Calculated properties

Formula, Symmetry, Case, Functional, Result, experiment
orthorhombic HgMg3S2Se2, No. 25, -, r2SCAN, crystal density 4.090 g/cm3; mean distance to the closest neighbouring atom 2.503 angstrom; lattice constant a 4.157 angstrom; unit-cell edge length b 4.167 angstrom; lattice parameter c 11.62 angstrom; mean distance between the magnesium site and the 4 closest atoms 2.513 angstrom, -
tetragonal ordered Hf0.5Zr0.5S2, No. 119, -, PBE, crystal density 4.573 g/cm3; mean distance to the closest neighbouring atom 2.533 angstrom; lattice constant a 5.061 angstrom; lattice parameter c 11.28 angstrom; mean distance between the sulfur site and the 3 closest atoms 2.543 angstrom, -
HfTaC2, R-3m, -, r2SCAN, crystal density 13.59 g/cm3; mean distance to the closest neighbouring atom 2.258 angstrom; lattice constant a 3.208 angstrom; lattice parameter c 15.78 angstrom; mean distance between the tantalum site and the 6 closest atoms 2.245 angstrom, "Ta0.5Hf0.5C (alloy, rock salt, Fm-3m): density 13.6 g/cm³ (X-ray diffraction)"
Li4Co4PAs3, Amm2, -, PBEsol, crystal density 5.329 g/cm3; mean distance to the closest neighbouring atom 2.379 angstrom; lattice constant a 3.664 angstrom; unit-cell edge length b 7.336 angstrom; lattice parameter c 12.04 angstrom; mean distance between the cobalt site and the 4 closest atoms 2.287 angstrom, -
rhombohedral Pb2HfTiO6, No. 160, -, PBE, crystal density 8.973 g/cm3; mean distance to the closest neighbouring atom 2.073 angstrom; lattice constant a 5.750 angstrom; lattice parameter c 14.28 angstrom, -
cubic Bi2Ru2O7, No. 227, (110) in-plane biaxial strain of -0.5%, r2SCAN, crystal density 8.969 g/cm3; mean distance to the closest neighbouring atom 2.051 angstrom; smallest first-neighbour distance of ruthenium 1.984 angstrom; maximum first-shell bond length around ruthenium 1.994 angstrom; ε_zz (z normal to the (110) plane) 0.381 %, -
rhombohedral SbFeS3, No. 161, -, PBEsol, crystal density 5.223 g/cm3; mean distance to the closest neighbouring atom 2.305 angstrom; lattice constant a 6.278 angstrom; lattice parameter c 15.30 angstrom; mean distance between the sulfur site and the 3 closest atoms 2.403 angstrom, -
tetragonal Ta6PtPd, No. 123, -, PBE, crystal density 16.55 g/cm3; mean distance to the closest neighbouring atom 2.829 angstrom; lattice constant a 4.525 angstrom; lattice parameter c 6.795 angstrom; mean distance between the tantalum site and the 12 closest atoms 2.953 angstrom, -